DFT results

| compound | symmetry | system | theory | remark | result |
|---|---|---|---|---|---|
| ferroelectric orthorhombic (Pca2_1) Hf0.5Zr0.5O2(001) sandwiched between short-circuited Si-terminated CoSi2(001) electrodes | - | 6 cation layers thick, ordered alloy, fluorite-type CoSi2 strained to match the film, abrupt interfaces, single domain, polarization referenced to cubic fluorite | PBEsol on r2SCAN+rVV10 geometries | the same calculation in r2SCAN+rVV10 missed its lab check; the electrode is strained by up to 5.1%; the film is so thin that its interfaces distort its middle; includes any change in the interface's bonding | ΔΦB for electrons (P away from electrode − P toward electrode) 0.06 eV |
| gas-phase reaction InF2(OH) → InF2 + OH | - | - | a collision-limit estimate on r2SCAN-D4//PBE0-D3(BJ) | not checked against measurements | upper bound on log10(k∞/s⁻¹) at 200 °C -17.7; upper bound on log10(k∞/s⁻¹) at 300 °C -11.6; upper bound on log10(k∞/s⁻¹) at 400 °C -7.3 |
| uncovered (0001) face of ruthenium | - | O atom (in C2H3O; bonded to C, and to Ru of the surface) of reacted MeCHO (split into C2H3O (on Ru) and H (on Ru)), 0.99 nm⁻² coverage | PBEsol ΔSCF on r2SCAN+rVV10 geometries | not checked against measurements; other products may be lower | core-level O 1s binding-energy shift (relative to O bonded to C in gaseous MeCHO, after adding the adsorbate-free surface's work function) -2.37 eV |
| one bismuth atom on free-standing monolayer 1H-WS2 with a vacancy of one tungsten and three of its sulfur neighbours (cut from the upper face) | - | - | RPBE on r2SCAN+rVV10 geometries | not checked against measurements | energy barrier for penetration through the sheet from above, measured from the landing site 1.66 eV; bottom-to-top penetration barrier (Eb) from the as-landed adsorbed state 1.61 eV |
| amorphous InGaZnO4 with 6.9 OH per nm² | - | surface Zn atom (bonded to 3 O, and to Cl of the adsorbate; 0.8 Å below the adsorbate-free surface's top heavy atom) beside intact adsorbed AlMe2Cl, coverage 0.86 per nm² | r2SCAN+rVV10 | one small patch, and a learned potential made the glass; the surface is metastable, as it has a lower form; a bond of the surface opens | shortest Zn–O bond 1.86 angstrom; longest Zn–O bond length 2.04 angstrom; length of the Zn-Cl bond to the adsorbed species 2.42 angstrom |
| Si substituting for Al at the Σ3 (112)[1-10] symmetric tilt grain boundary in L1_2 Al3Sc | - | area per solute atom of 1.64 nm² | PBEsol | not checked against measurements | E_seg at the most stable segregation site, relative to a substitutional site in bulk Al3Sc (negative if bound) -0.58 eV |
| surface reaction PF3_ads → PF2_ads + F_ads on single-crystal Rh(111) | - | - | r2SCAN+rVV10//rev-vdW-DF2 | the same calculation in rev-vdW-DF2 missed its lab check; the slab's lower magnetic state isn't used | activation energy from the adsorbed reactant 1.05 eV; ETS relative to the gas-phase reactant -1.23 eV |
| cubic Ni | #225 | He–vacancy complex, FM | r2SCAN on rescaled RPBE geometries | not checked against measurements; this functional tends to overestimate metals' moments | log10 of the vacancy concentration per host atom required to trap 50% of the He at 100 °C -37.4; log10 of the vacancy concentration per host atom required to trap 50% of the He at 400 °C -20.6; log10 of the vacancy concentration per host atom required to trap 50% of the He at 800 °C -12.8 |
| clean (110) facet of Mo | - | trimethylindium adsorbed on a full inhibitor layer of (dimethylamino)trimethylsilane (bound by SiMe3(NMe2) → SiC5H14N* + ½ H2; 2.0 per nm²), 1.54 nm² supercell, gas pressure 10 Pa | transition-state theory on r2SCAN+rVV10 | not checked against measurements; with estimated vibrations | log10 of the equilibrium fractional coverage by the intact molecule at 250 °C, ignoring reactions -8.2 |
| one Mo atom on free-standing monolayer 1H-MoS2 with one S vacancy in the upper face, at 4% biaxial tension | - | - | RPBE on r2SCAN+rVV10 geometries | not checked against measurements; the top is a crossing of two electronic states; a lower path may be missing; a trap on the path costs more to leave; leaving the opening costs more | energy barrier for penetration through the sheet from above, measured from the landing site 2.12 eV; bottom-to-top penetration barrier (Eb) from the as-landed adsorbed state 2.37 eV |
| gas-phase dissociation SiF3(StBu)⁻ (in loosely held pieces) → SiF2(StBu) + F⁻ | - | - | ωB97M-V//ωB97X-D3(BJ) | not checked against measurements | E_diss at 0 K 4.48 eV |
| α-Al2O3 | - | vanadium incorporated on the Al sublattice, dopant-favourable growth limit, (Δμ_V, Δμ_Al) = (-1.56, -3.16) eV with respect to the elements | r2SCAN with HSE06 band edges | not checked against measurements | formation energy (charge +2, Fermi level at VBM) -4.43 eV; formation energy (charge +1, Fermi level at VBM) -2.51 eV; formation energy (charge 0, Fermi level at VBM) 0.55 eV; formation energy (charge -1, Fermi level at VBM) 5.76 eV; defect formation energy with EF halfway between the VBM and CBM 0.55 eV |
| wurtzite Al0.75Sc0.25N containing 8.33 at.% boron relative to total cations | - | (0001) film, in-plane biaxial strain +1%, a single quasi-random Al32Sc12B4N48 configuration | LDA | the same calculation in r2SCAN+rVV10 missed its lab check | ordinary component of the high-frequency dielectric tensor, E ⊥ c 5.31; εzz^∞ (z ∥ c) 5.54 |
| individual Al adatom on the (2×1) reconstruction of Si(100) with all dimer atoms singly H-terminated | - | - | r2SCAN+rVV10 | this method missed its lab check on metal adatoms | adsorption energy relative to the free atom (negative = bound) -1.241 eV |
| tetragonal perovskite BaTiO3 | - | point defect B_Ba, μi = μi(pure element) for every species | rev-vdW-DF2 with HSE06 band edges | the perfect host is probably unstable at 0 K; not checked against measurements | defect formation energy with EF halfway between the VBM and CBM 2.95 eV; lowest-formation-energy charge state at midgap 1 e |
| the reaction COOH* → CO2* + H* on Si-terminated Mo5Si3(110) | - | - | rev-vdW-DF2 | this method missed its lab check | activation energy from the adsorbed reactant 0.88 eV |
| TiN(001)–amorphous Al2O3–TiN(001) junction with O added at an areal density of 5.2 nm⁻² | - | Al atom (bonded to 5 O at 1.75 to 1.99 Å; 4.0 Å into the amorphous Al2O3 from the electrode's outer plane) in a stack | r2SCAN ΔSCF | atoms' shifts narrowly missed their lab check; one small model of the interface; the stack has a lower, rebuilt form; the shift's zero is unsure by a few tenths of an eV; the frozen core made Al's shifts 12% off in test molecules | core-level shift (CLS) of Al 2p from its mean binding energy in amorphous Al2O3 between 3 and 5.5 Å from the metal -0.31 eV |
| an O vacancy in amorphous In-Ga-Zn oxide (In:Ga:Zn = 2:1:2) | - | 161-atom sample no. 3 | DD-PBE0 | a learned potential made the glass; not checked against measurements | migration energy for long-range transport measured from the global-minimum site, charge state +2 1.36 eV |
| bare C54-phase TiSi2(001) | - | reaction Hf(NMe2)4 → C8H23HfN4* + H* (by C-H scission; Hf(NMe2)4 = tetrakis(dimethylamido)hafnium) at a full inhibitor layer of aniline (bound by aniline → C6H6N* + H*; 4.5 per nm²), less one molecule per cell,, 1.57 nm² supercell, gas pressure 10 Pa | transition-state theory on optB88-vdW//r2SCAN+rVV10 | not checked against measurements; other bonds change too; the inhibitors move aside, over an unknown barrier; the slab has a lower form; with estimated vibrations | log10 of the forward rate constant from the adsorbed state (s⁻¹) at 250 °C -12.0 |
| cubic NiSi2 | #225 | shear displacement by [100] across the (001) plane, slip between atomic layers separated by 1.35 Å | PBEsol on r2SCAN geometries | not checked against measurements | γ_usf, relaxed parallel as well as perpendicular to the slip plane 1440 mJ/m² |
| Al(CH3CH(CH2)CH3)2(CH2CHCH2) adsorbed on Al/Co-terminated CoAl(110) | - | - | rev-vdW-DF2 | a bond is so stretched that an adsorbate may be little more than its pieces; the program warned about an electronic state; some starts fell apart, so it may be short-lived | change in zero-point energy upon adsorption -0.08 eV; q_Bader(ads) -0.12 e; ΔWF on adsorption, 1.6 nm² per adsorbate -0.49 eV; highest unscaled harmonic adsorbate frequency ω_max 3048 1/cm |
| the gas-phase dissociative electron attachment e⁻ + BF3(py) → BF2(py)⁻ + F | - | py: pyridine | B2GP-PLYP-D3(BJ)//ωB97X-D3(BJ) | not checked against measurements | thermochemical threshold at 0 K 5.36 eV |
| TS3 structure on the aqueous-phase pathway for Si–O scission of Si(OSiH3)2F-OSiH3 (a molecular model of SiO2) by the NH2O⁻ anion | - | 3 further explicit waters, etchant at 1 mol/L, associative path; at this point: Si-O breaks | B3LYP-D4/C-PCM | - | Si–O distance to the leaving group 2.720 angstrom; imag. freq. (abs. value) 72 1/cm |
| monoclinic HfZrO4 | #7 | point defect La_Hf, polar orthorhombic phase, Hf and Zr in alternate (001) planes, charge +2, spin 3/2, about C1 symmetry, nucleus: O with 1 O at 2.08 Å, 2 Hf at 2.19 to 2.26 Å and 2 Zr at 2.22 to 2.34 Å, 6.34 Å from the atom with the most spin | PBEsol on HSE06 geometries | a lower, rearranged state exists; the defect's images may have set the spin's place | ¹⁷O A_iso -15.5 MHz; oxygen-17 anisotropic hyperfine constant b, defined by A∥ = a + 2b -18.8 MHz; ¹⁷O NQCC -5.22 MHz; ∫(ρ↑ − ρ↓) dV over the atom's Voronoi cell 0.357 electrons |
| the reaction SiH3OC(CH3)(CHC(CH3)(O))* → acac* + SiH3* on Co/Si-terminated CoSi(100) | - | acac: acetylacetonate | r2SCAN+rVV10//rev-vdW-DF2 | the same calculation in rev-vdW-DF2 missed its lab check; a lower, chelated state may have been missed; it probably has a faster way to split; the slab's lower magnetic state isn't used | activation energy from the adsorbed reactant 1.17 eV |
| monoclinic VF4 | #14 | - | optB88-vdW//rev-vdW-DF2 | has imaginary modes; open d shells are described poorly without a U; only collinear orders in a small cell were searched | total magnetic moment per formula unit 0.00 Bohr magnetons; max. atomic moment 0.89 Bohr magnetons |
| MgO | - | F_O–N_O, most stable geometry for each charge state | HSE06 | the pair may not be bound; the supercell may bias an open shell's anisotropy; not checked against measurements | ε(+2/+1) − E_VBM at ΔV/V = -1.5% (hydrostatic) 0.572 eV; ε(+2/+1) − E_VBM at ΔV/V = +1.5% (hydrostatic) 0.655 eV; (+2/+1) transition level above the valence band maximum under -2% biaxial (001) in-plane strain, for the lowest-energy orientation 0.497 eV; (+2/+1) transition level above the valence band maximum under +2% biaxial (001) in-plane strain, for the lowest-energy orientation 0.670 eV; Fermi level above EV at which the stable charge state changes between +2 and +1, for the lowest-energy defect orientation at -1% strain under uniaxial stress along [110] 0.572 eV; Fermi level above EV at which the stable charge state changes between +2 and +1, for the lowest-energy defect orientation at +1% strain under uniaxial stress along [110] 0.576 eV |
| Cl in place of Al at the Σ = 9 (221) symmetric tilt grain boundary (tilt axis [1-10]) in CsCl-type RuAl | - | area per solute atom of 0.80 nm² | RPBE | not checked against measurements | Rice-Wang embrittlement energy per solute atom, signed negative for embrittlers and positive for cohesion enhancers, solute not redistributed after cleavage -2.75 eV |
| Cu2O(100) with a bridging OH density of 5.6 nm⁻², as a model of the native oxide on Cu | - | reaction O-H* + WCl5 → O-WCl4* + HCl, 1.43 nm² supercell, gas pressure 10 Pa | transition-state theory on r2SCAN+rVV10 | not checked against measurements; a lower, reacted state exists; with estimated vibrations | Ea for desorption of the gaseous product (Arrhenius, 250 °C) 0.39 eV; log10(A_des / s⁻¹) for the gaseous product at 250 °C 14.9; lg(k_des/s⁻¹) for gaseous product desorption, T = 250 °C 11.1 |
| free-standing (010) slab of monoclinic (P21/c) HfO2 with 6 cation layers | - | each surface carrying 1 added NH3 per 26 Å² | HSE06 on r2SCAN+rVV10 geometries | not checked against measurements; sensitive to the arrangement of H | vacuum-level difference ΔE_vac between the two sides (absolute value) 0.01 eV; ionization energy shift with respect to the bare film (referenced to the bulk band edge, average of both faces) -1.66 eV |
| one Sr atom on defect-free freestanding single-layer GaS | - | - | RPBE on r2SCAN+rVV10 geometries | not checked against measurements | through-sheet diffusion barrier from the deepest site 3.72 eV |
| Ta3N5 glass | - | one H2O molecule, most stable site in a single supercell, center 2.43 Å from the nearest unperturbed host atom, shortest guest–host distance d(H–N) = 1.54 Å | r2SCAN on r2SCAN+rVV10 geometries | not checked against measurements; a learned potential made the glass; for the intact gas, which may also react with the glass | E(host + dissolved gas) − E(host) − E(free gas) -1.16 eV |